Calculations on TaNbSi2N6 (No. 15) with r2SCAN yield a density of 5.94 g/cm³ and a cohesive energy of 6.38 eV/atom.
Calculations on NaMgTiTaO6 (No. 4) with PBEsol yield a density of 5.81 g/cm³ and an energy above competing phases of 66 meV/atom.
Calculations on Co2InAlO6 (No. 14) with r2SCAN+U yield a density of 6.32 g/cm³ and an energy above competing phases of 56 meV/atom.
With r2SCAN+rVV10, we obtain for YCu3Sb2 (No. 164) (no spin) a density of 7.71 g/cm³, a cohesive energy of 4.09 eV/atom and a states at Fermi level of 0.085 per eV per atom.
With r2SCAN, we obtain for SrIr2O5 (No. 6) a density of 9.61 g/cm³, an energy above competing phases of 93 meV/atom, a cohesive energy of 5.20 eV/atom and a states at Fermi level of 0.25 per eV per atom.
Calculations on SrZn2MoN4 (No. 198) with r2SCAN yield a density of 5.41 g/cm³, an energy above competing phases of 64 meV/atom and a cohesive energy of 4.24 eV/atom.
With r2SCAN+rVV10, we obtain for Ta2NO7 (No. 6) a density of 5.52 g/cm³, an energy above competing phases of 201 meV/atom and a cohesive energy of 6.20 eV/atom.
Calculations on Nb2CN (No. 194) with PBEsol yield a density of 8.11 g/cm³, an energy above competing phases of 11 meV/atom and a states at Fermi level of 0.23 per eV per atom.